First-principles data

GGA-PBEsol run on Hf3TiAl2C2 [P3m1], W substituting for Ti, 1 in 4 (remark: doubtful) finished: substitutional energy = 0.75 eV
PET-OMat-S (machine-learned potential) run on WMo3Te8 [P-6m2], Se substitutional on Te (site 2 of 4), substitution level 1/24 (remark: doubtful: it includes the strain energy of another functional's geometry) finished: substitutional energy = -0.52 eV
GGA-PBE run on In4Ga3P6As [Cm], Se substitutional on P (site 5 of 6), substitution level 1/12 (remark: doubtful: it includes the strain energy of another functional's geometry) finished: substitutional energy = 0.21 eV
GGA-PBEsol run on rutile hafnium(IV) oxide, C substitutional on O, substitution level 1/16 finished: substitutional energy = 9.45 eV